amorphous In-Ga oxide (In:Ga = 1:2), O atom (bonded to 3 Ga; 3.16 Å from the defect) at an O vacancy (charge 0; the missing O was bonded to 1 In and 2 Ga; nearest metals Ga at 1.6 Å, Ga at 1.8 Å, In at 2.2 Å, Ga at 3.2 Å and Ga at 3.5 Å) | LAK on r²SCAN geometries (remark: such values missed their lab check; a learned potential made the glass) | electric quadrupole coupling constant C_Q of the O-17 nucleus 4.23 MHz
substitutional S on Al sites at the Σ3 (112)[1-10] STGB in CsCl-structured RuAl, 1.15 at/nm² of solute | GGA-PBEsol (remark: not checked against measurements) | segregation energy from the same sort of site in bulk RuAl (negative if bound) at the most stable site -0.25 eV
the reaction cyclo[CH2CH2CH2CH2CH2]* → cyclo[CH2CH2CH2CH2CH]* + H* on Si-terminated PtSi(011) (axes b < a < c) | rev-vdW-DF2 (remark: not checked against measurements) | reaction energy for separately adsorbed reactants and products -1.10 eV
Si0.5Ge0.5(100) 2×1 with a single Cl bonded to each dimer atom, etch step (*Ge)GeCl3 + Cl(g) → *Ge• + GeCl4(g) (Cl• breaking the last Ge-Ge back bond; once the site has reacted with 2 Cl2), initial bond lengths of one Ge at the site: Ge–Cl 2.17, 2.17 and 2.18 Å, Ge–Ge 2.57 Å, 1.22 nm² surface cell | rev-vdW-DF2//r²SCAN+rVV10 (remark: r2SCAN+rVV10 missed its lab check on barriers; a lower path may exist; includes the strain of a crowded layer; one random arrangement of the alloy; semilocal DFT tends to lower or remove radicals' barriers) | ΔE‡ relative to the adsorbed state 0.24 eV | reverse activation energy from the adsorbed products 3.28 eV | overall barrier height with desorption, max(E_j − E_i) for state j after state i 0.33 eV